Crystal, Functional, Interatomic distance between the central lithium atom and the carbon atom of the ligand [Å], "q(Li) of the central atom, IAO [e]", Bader charge of the central Li atom [e], "M–M distance, where M is the central atom [Å]"
gaseous [LiMe]2, PBE0-D3(BJ), 2.087, 0.84, 0.89, 2.156